Calculated properties

At the vdW-DF2 level, TDMAHf on a bare ruthenium (10$\bar{1}$0) surface (non-dissociative adsorption, θ = 1.09 nm⁻²) (remark: the same calculation in r2SCAN+rVV10 missed its lab check) shows an E$_{ad}$ (negative values indicate attraction to the surface) of -2.41 eV.
At the rev-vdW-DF2 level, SiCl$_{4}$/Si-terminated CoSi$_{2}$(111) with an Cl precoverage of 9.0 nm⁻² (supercell area of 1.12 nm²) (remark: this method missed its lab check on clean surfaces; the surface itself rearranges; may include a further rebuilding of the surface) shows an adsorption energy, with more negative values meaning stronger binding of -0.33 eV and an adsorption energy penalty vs. the clean surface (positive = weaker binding) of 0.07 eV.
At the RPBE-D3//r2SCAN+rVV10 level, SiH$_{2}$Cl$_{2}$ on the Si(100)-(2×1):Br surface, one Br on every dimer atom (non-dissociative adsorption, θ = 0.85 nm⁻²) (remark: not checked against measurements) shows an E$_{ad}$ (negative values indicate attraction to the surface) of -0.26 eV.
At the rev-vdW-DF2 level, Zn(C2H5)2 adsorbed on Ir(111) precovered with 3.1 acac per nm² (1.61 nm² cell, acac: acetylacetonate) (remark: this method missed its lab check on clean surfaces; it may split as it lands; the layer has a lower arrangement that the search missed; the search may have missed a lower arrangement of the layer) shows an adsorption energy, with more negative values meaning stronger binding of -0.46 eV.
According to ωB97M-V//r2SCAN+rVV10, WCl$_{5}$ over fluorinated c-Y$_{2}$O$_{3}$(111) (bixbyite, 3.1 F_br per nm²) (non-dissociative adsorption, θ = 0.52 nm⁻²) (remark: not checked against measurements) has an E$_{ad}$ (negative values indicate attraction to the surface) of -3.67 eV.
According to rev-vdW-DF2, Hf(NEtMe)4 adsorbed on bare Al(111) (non-dissociative adsorption, θ = 0.69 nm⁻²) (remark: the same calculation in r2SCAN+rVV10 missed its lab check) has an E$_{ad}$ (negative values indicate attraction to the surface) of -1.52 eV.
At the RPBE-D3//r2SCAN+rVV10 level, C$_{2}$H$_{6}$ adsorbed on amorphous HfO$_{2}$ (F: 6.7 nm⁻²) (non-dissociative adsorption, θ = 0.84 nm⁻²) (remark: not checked against measurements; one small patch, and a learned potential made the glass; the surface is metastable, as it has a lower form) shows an E$_{ad}$ (negative values indicate attraction to the surface) of -0.43 eV.
At the RPBE//rev-vdW-DF2 level, SiCl4 adsorbed on Si-terminated tetragonal MoSi2(112) precovered with 3.6 (Cp) per nm² (supercell area of 1.65 nm²) (remark: the same calculation in rev-vdW-DF2 missed its lab check on clean surfaces; the search may have missed a lower arrangement of the layer) shows an adsorption energy, with more negative values meaning stronger binding of 0.25 eV.
At the rev-vdW-DF2//r2SCAN+rVV10 level, ZrCp(NMe2)3 adsorbed on bare wurtzite ZnO(10-10) (coverage 0.54 per nm², intact) (remark: not checked against measurements; partly dissociated, with a bond stretched by over 18%) shows an E$_{ad}$ (negative values indicate attraction to the surface) of -2.63 eV.
According to rev-vdW-DF2//r2SCAN+rVV10, acetylacetone (enol) adsorbed on bare diamond(100), with symmetric dimers (2×1) (non-dissociative adsorption, θ = 0.99 nm⁻²) (remark: the same calculation in r2SCAN+rVV10 missed its lab check; at best metastable, as a reacted form is lower in r2SCAN+rVV10) has an E$_{ad}$ (negative values indicate attraction to the surface) of -4.88 eV.
At the r2SCAN+rVV10//rev-vdW-DF2 level, AlH$_{2}$(CH$_{3}$O) at Al-terminated ZrAl$_{3}$(110) (D0₂₃ phase) (remark: the same calculation in rev-vdW-DF2 missed its lab check) shows an adsorption energy, with more negative values meaning stronger binding of -2.77 eV and a formation energy referenced to solid Al and gas-phase CH$_{4}$, H$_{2}$O and H$_{2}$ of -1.28 eV.
At the optB88-vdW//rev-vdW-DF2 level, H2 adsorbed on Al/Co-terminated CoAl(110) precovered with 3.3 I per nm² (0.91 nm² cell) (remark: the same calculation in rev-vdW-DF2 missed its lab check on clean surfaces; an adsorbed state may be short-lived; only a state on top of the layer, and a chemisorbed one may have been missed; it may split as it lands) shows an adsorption energy, with more negative values meaning stronger binding of -0.08 eV.
At the HSE06-D3//r2SCAN+rVV10 level, MeOH adsorbed on fluorinated MgO(111), with 13.1 bridging F per nm² (non-dissociative adsorption, θ = 1.09 nm⁻²) (remark: not checked against measurements) shows an E$_{ad}$ (negative values indicate attraction to the surface) of -0.23 eV.
At the optB88-vdW//rev-vdW-DF2 level, NiCp(NO) adsorbed on Ni-terminated δ-Ni2Si(100) (axes b < a < c) precovered with 2.9 N(CH3)2 per nm² (supercell area of 1.05 nm²) (remark: the same calculation in rev-vdW-DF2 missed its lab check on clean surfaces; the layer rearranges into a higher form than its reference, and a lower one may exist; an adsorbate's ring lies on the surface, and has nearly left its metal) shows an adsorption energy, with more negative values meaning stronger binding of -2.15 eV and an adsorption energy penalty vs. the clean surface (positive = weaker binding) of 0.72 eV.
According to r2SCAN+rVV10//rev-vdW-DF2, Mo(N(CH3)2)4 adsorbed on Mo(321) precovered with 6.6 CO per nm² (supercell area of 1.67 nm²) (remark: the same calculation in rev-vdW-DF2 missed its lab check on clean surfaces; the layer rearranges into a higher form than its reference, and a lower one may exist) has an adsorption energy, with more negative values meaning stronger binding of -3.00 eV.
According to optB88-vdW//rev-vdW-DF2, HCOOH(ad) on a Rh(111) slab preloaded with 1.9 acac ligands per nm² (1.57 nm² cell, acac: acetylacetonate) (remark: the same calculation in rev-vdW-DF2 missed its lab check on clean surfaces) has an adsorption energy, with more negative values meaning stronger binding of -0.88 eV.
At the rev-vdW-DF2//r2SCAN+rVV10 level, ZrCp(NMe2)3 adsorbed on a free monolayer of WS2 (non-dissociative adsorption, θ = 0.72 nm⁻²) (remark: not checked against measurements) shows an E$_{ad}$ (negative values indicate attraction to the surface) of -0.71 eV.
According to rev-vdW-DF2, SiHCl$_{3}$/Si-terminated NbSi$_{2}$(10$\bar{1}$2) with an Br precoverage of 6.5 nm⁻² (supercell area of 1.53 nm²) (remark: this method missed its lab check on clean surfaces; the surface itself rearranges) has an adsorption energy, with more negative values meaning stronger binding of -0.33 eV.
According to r2SCAN+rVV10//rev-vdW-DF2, SiH2I2 adsorbed on Si-terminated tetragonal WSi2(112) precovered with 14.5 F per nm² (1.24 nm² cell) (remark: the same calculation in rev-vdW-DF2 missed its lab check on clean surfaces; the surface itself rearranges; the layer rearranges into a lower form than its reference; may include a further rebuilding of the surface) has an adsorption energy, with more negative values meaning stronger binding of -0.54 eV and an adsorption energy penalty vs. the clean surface (positive = weaker binding) of 0.12 eV.
At the rev-vdW-DF2 level, Si$_{2}$Cl$_{6}$ on EtCp-precovered (1.9 nm⁻²) Ni/Si-terminated NiSi(111) (supercell area of 1.54 nm²) (remark: this method missed its lab check on clean surfaces) shows an adsorption energy, with more negative values meaning stronger binding of -0.61 eV.
At the RPBE-D3//r2SCAN+rVV10 level, Zr(NEtMe)4 adsorbed on hydroxylated β-Ga2O3(010), with 5.8 terminal OH and 5.8 bridging OH per nm² (non-dissociative adsorption, θ = 0.49 nm⁻²) (remark: not checked against measurements; at best metastable, as a reacted form is lower in r2SCAN+rVV10) shows an E$_{ad}$ (negative values indicate attraction to the surface) of -1.47 eV.
According to rev-vdW-DF2, aniline adsorbed on bare WC(0001), ending in W (non-dissociative adsorption, θ = 1.14 nm⁻²) (remark: the same calculation in r2SCAN+rVV10 missed its lab check) has an E$_{ad}$ (negative values indicate attraction to the surface) of -3.16 eV.
According to ωB97M-V//r2SCAN+rVV10, MgCp2 adsorbed on chlorinated rutile TiO2(110), with 2.6 terminal Cl and 2.6 bridging Cl per nm² (non-dissociative adsorption, θ = 0.87 nm⁻²) (remark: not checked against measurements; depends on the slab's thickness) has an E$_{ad}$ (negative values indicate attraction to the surface) of -1.09 eV.
At the rev-vdW-DF2 level, SiH$_{3}$CH$_{3}$(ads) on TaSi$_{2}$(10$\bar{1}$2) with Si termination and a precoverage of 11.8 Si/nm² (supercell area of 1.53 nm²) (remark: this method missed its lab check on clean surfaces) shows an adsorption energy, with more negative values meaning stronger binding of -0.41 eV.
At the r2SCAN+rVV10 level, adsorbed OH on bare Au(111) (non-dissociative adsorption, θ = 0.86 nm⁻²) (remark: this method missed its lab check; the real surface's reconstruction is left out) shows an E$_{ad}$ (negative values indicate attraction to the surface) of -2.09 eV.
According to vdW-DF2, DMAS on bare IrO$_{2}$(110) (non-dissociative adsorption, θ = 0.83 nm⁻²) (remark: the same calculation in r2SCAN+rVV10 missed its lab check; partly dissociated, with a bond stretched by over 18%; the thin slab distorts; at best metastable, as a reacted form is lower in r2SCAN+rVV10) has an E$_{ad}$ (negative values indicate attraction to the surface) of -2.14 eV.
According to RPBE-D3//r2SCAN+rVV10, H2 adsorbed on bare hexagonal La2O3(0001) (coverage 0.83 per nm², intact) has an E$_{ad}$ (negative values indicate attraction to the surface) of -0.08 eV.
According to RPBE-D3//r2SCAN+rVV10, CH$_{4}$ adsorbed on fluorinated α-Al$_{2}$O$_{3}$(1$\bar{1}$02) with 8.2 terminal F and 8.2 bridging F per nm² (non-dissociative adsorption, θ = 0.82 nm⁻²) (remark: not checked against measurements; the surface is metastable, as it has a lower form) has an E$_{ad}$ (negative values indicate attraction to the surface) of -0.13 eV.
At the RPBE-D3//r2SCAN+rVV10 level, TaCl$_{5}$ on clean GaN(10$\bar{1}$0) (non-dissociative adsorption, θ = 1.01 nm⁻²) (remark: not checked against measurements; partly dissociated, with a bond stretched by over 18%) shows an E$_{ad}$ (negative values indicate attraction to the surface) of -3.73 eV.
According to RPBE//rev-vdW-DF2, SiH2I2 adsorbed on Si-terminated PtSi(011) (axes b < a < c) precovered with 10.1 F per nm² (1.58 nm² cell) (remark: the same calculation in rev-vdW-DF2 missed its lab check on clean surfaces; the surface itself rearranges; the layer rearranges into a lower form than its reference; an adsorbed state may be short-lived; it may split as it lands; the layer has a lower arrangement that the search missed; may include a further rebuilding of the surface) has an adsorption energy, with more negative values meaning stronger binding of 0.25 eV.
According to optB88-vdW//rev-vdW-DF2, SiHCl$_{3}$* on Si-terminated NiSi$_{2}$(111) precovered by PF$_{3}$* at 1.7 nm⁻² (supercell area of 1.15 nm²) (remark: the same calculation in rev-vdW-DF2 missed its lab check on clean surfaces) has an adsorption energy, with more negative values meaning stronger binding of -0.59 eV and an adsorption energy penalty vs. the clean surface (positive = weaker binding) of -0.09 eV.
At the rev-vdW-DF2//r2SCAN+rVV10 level, CO adsorbed on hydroxylated tetragonal SrTiO$_{3}$(001), SrO-terminated, with 3.3 OH bridging two Sr and 3.3 lattice OH per nm² (non-dissociative adsorption, θ = 0.83 nm⁻²) (remark: not checked against measurements; the real surface's reconstruction is left out; the surface is metastable, as it has a lower form; a bond of the surface opens) shows an E$_{ad}$ (negative values indicate attraction to the surface) of -0.22 eV.